r²SCAN+rVV10 run on ordered As2Te0.5Se2.5 in P1, triclinic finished: ΔE_f = -0.07 eV atom⁻¹
HSEsol run on CsMg4P3 in Amm2, orthorhombic finished: ΔE_f = -0.73 eV atom⁻¹
DFT (r2SCAN) run on CsAlF4 in I41/a, tetragonal finished: ΔE_f = -3.58 eV atom⁻¹
DFT (r2SCAN) run on Sr3Au8Sn3 in C2/m, monoclinic finished: ΔE_f = -0.59 eV atom⁻¹
DFT-PBE run on PdPtAu in P4mm, tetragonal finished: ΔE_f = -0.04 eV atom⁻¹
DFT-PBE run on Cs3TaS4 in I-43m, cubic finished: ΔE_f = -1.28 eV atom⁻¹
DFT-PBE run on RbBaUTe3 in C2/m, monoclinic finished: ΔE_f = -1.13 eV atom⁻¹
DFT (r2SCAN) run on HfIrSi in Pnma finished: ΔE_f = -1.16 eV atom⁻¹
DFT-PBE run on Na4WO5 in P-1, triclinic finished: ΔE_f = -1.97 eV atom⁻¹
r²SCAN+D3 run on YSb3F12 in R3m, rhombohedral finished: ΔE_f = -2.93 eV atom⁻¹
DFT (r2SCAN) run on BaFeO3 in R3m, rhombohedral finished: ΔE_f = -2.26 eV atom⁻¹
DFT (r2SCAN) run on W2Co3Be in Cmcm, orthorhombic finished: ΔE_f = -0.03 eV atom⁻¹